Calculated properties

formula & symmetry & system & functional & remark & result \\
\hline
Cu$_2$MgS$_3$SeSi & Cm & (010) slab & r2SCAN meta-GGA & - & surface energy γ 0.69 J m-2 \\
spinel MgSe$_4$Y$_2$ & - & temperature: 300, mass of: Mg, mass: 200.6 & Boltzmann equation in r2SCAN, with Mg's mass set to 200.6 & - & relative coherence contribution to the lattice thermal conductivity at 300 K (BTE, r2SCAN, one element's mass changed) 4.34 %; 4-phonon to total scattering rate ratio τ$_{4ph}$⁻¹/τ$_{tot}$⁻¹ for heat-carrying modes with one element's mass rescaled (phonon BTE, r2SCAN, 300 K) 8.1 %; phonon MFP at 50% κ$_L$ accumulation at 300 K from the r2SCAN BTE with the atomic mass of one element modified 121.2 nm; lattice thermal conductivity along the a axis at 300 K from the Boltzmann transport equation in r2SCAN with the atomic mass of one element changed 4.19 W/(m·K); κ$_l$,b (300 K, BTE, r2SCAN, mass substitution on one element) 4.19 W/(m·K); lattice thermal conductivity along the c axis at 300 K (BTE, r2SCAN, one element's mass modified) 4.19 W/(m·K) \\
AlNaTe$_2$ & I4/mcm & - & HSE06, on the structure from r2SCAN+rVV10 & - & high-frequency dielectric constant (HSE06) 6.65 \\
Mg2GaSn & Amm2 & - & r2SCAN+rVV10 & - & shear elastic modulus 24 GPa; E 62 GPa \\
Mg$_8$O$_{16}$V$_5$ & P1 & - & HSE06 hybrid DFT & - & theoretical E$_{gap}$ 1.37 eV \\
Na2CdSnS4 & I-4 & - & AMSET without the carriers' screening of phonons (r2SCAN's bands fitted to HSE06's, with spin-orbit coupling) & - & fraction of electron scattering due to polar phonons in the pure crystal at 900 K 89 %; ratio of the maximum n-type power factor along the best axis to the worst-axis power factor at the same carrier concentration (AMSET, 900 K) 1.1; AMSET power factor at 900 K and optimal electron doping along the most favourable axis 2.4 μW/(cm K²); electrical conductivity at an electron concentration of 10¹⁹ cm⁻³ and 900 K (AMSET) 17 S/cm; electron mobility at n = 10¹⁹ cm⁻³ and 900 K (AMSET) 11 cm²/(V s) \\
SSeTl & C2 & (111) slab & r2SCAN+rVV10 & may be polar & surface energy γ 0.30 J m-2 \\
Se$_3$SnTl$_4$ & I4/mcm & - & r2SCAN+rVV10 & - & magnetization M 0.00 μB/atom \\
CaCrLaO$_6$Ti & Pc & - & HSE06, on the structure from r2SCAN & - & electronic contribution to the dielectric constant 4.96 \\
GaNiV$_2$ & Immm & - & r2SCAN meta-GGA & - & heat of formation -0.30 eV/atom \\
O$_7$Ti$_2$Zn$_3$ & Cmc2$_1$ & - & r2SCAN meta-GGA & - & phonon thermal conductivity κ$_{ph}$ in the direction where it is highest, from the Boltzmann equation with r2SCAN at 300 K 3.03 W/(m·K) \\
CGa$_3$Hf$_3$ & Fd-3m & (110) slab & r2SCAN meta-GGA & - & surface energy γ 1.67 J m-2 \\
La$_2$O$_9$W$_2$ & P2$_1$/c & - & r2SCAN+U & - & theoretical E$_{gap}$ 3.81 eV \\
CaTaB4 & P6/mmm & - & r2SCAN meta-GGA & - & heat of formation -0.59 eV/atom \\
CaNi$_5$Si$_2$ & I4/mmm & (102) slab, spin polarization neglected & r2SCAN meta-GGA & - & surface energy γ 1.31 J m-2 \\
Si4SeS3 & P-1 & - & r2SCAN+rVV10 & - & compression modulus 28 GPa \\